Bf-titanium monoboride | r2SCAN | magnitude of e²qQ/h at the B site: 0.103 MHz | highest ν_NQR(B): 0.052 MHz
Ba8Si (barium silicide) (No. 139) | r2SCAN | single-crystal elastic constant C11: 8.6 GPa | single-crystal elastic constant C12: 6.8 GPa | single-crystal elastic constant C13: 7.8 GPa | single-crystal elastic constant C33: 24.5 GPa | single-crystal elastic constant C44: 9.3 GPa | single-crystal elastic constant C66: 3.8 GPa
K3LuSb2O6 (P-3m1) | r2SCAN | magnitude of e²qQ/h at the Sb site: 416 MHz | highest ν_NQR(Sb): 125 MHz | electric field gradient V_zz at O: 7.86 ×10²¹ V/m² | asymmetry parameter η of the O EFG tensor: 0.16 | magnitude of e²qQ/h at the O site: 4.87 MHz | highest ν_NQR(O): 1.45 MHz
RhSF (No. 14) | r2SCAN | bulk modulus divided by modulus of rigidity: 2.89 | longitudinal wave velocity: 5.46 km s⁻¹ | shear wave velocity: 2.65 km s⁻¹ | average sound velocity: 2.98 km s⁻¹ | θ_Debye: 364 K | minimum lattice thermal conductivity κ_min: 1.0 W/(m K)
Ba-Rh-Au compound Ba8Rh2Au (No. 12) | r2SCAN+rVV10 | avg. Bader charge (Ba): 0.65 e | avg. Bader charge (Rh): -1.83 e | avg. Bader charge (Au): -1.59 e
Na2CaPd2O6 (sodium calcium palladium oxide) (No. 12) | r2SCAN | m_h* (10° from a): 1.2 m₀ | b-axis hole effective mass: 2.2 m₀ | hole eff. mass (10° from ab-plane normal): 6.4 m₀
CaGaAs (Pnma) | r2SCAN | reflectance at 450 nm: 43 % | reflectance at 550 nm: 44 % | reflectance at 633 nm: 42 % | reflectance at 650 nm: 41 %
Mg-Ag-Ga compound Mg2AgGa (No. 123) | r2SCAN | minimum magnesium–silver bond distance d_min: 2.87 Å | minimum magnesium–gallium bond distance d_min: 2.87 Å
La3Pd7P4 (lanthanum palladium phosphide) (No. 12) | r2SCAN | avg. Bader vol. (La): 20.0 Å^3 | avg. Bader vol. (Pd): 18.0 Å^3 | avg. Bader vol. (P): 18.5 Å^3
Au-Zn-Sn compound Au2Zn2Sn (No. 139) | r2SCAN | density of states at the Fermi energy including spin-orbit interaction: 0.29 per eV per atom
Mn3F8·12H2O (No. 2) | r2SCAN+U+rVV10 | density of states effective mass for electrons: 18 m₀ | effective conduction band density of states (300 K): 1.8e+21 per cm³ | E(next same-spin CB) − E(lowest CB): 0.03 eV | absolute energy difference between the majority- and minority-spin conduction band edges: 1.97 eV | valence band DOS mass: 15 m₀ | hole effective density of states (Nv) at 300 K: 1.5e+21 per cm³
Ba-La-Ag compound BaLaAg2 (No. 123) | r2SCAN | CIELAB lightness L*: 72 | a*: 1 | yellowness (b*): 2 | C* (CIELAB color): 2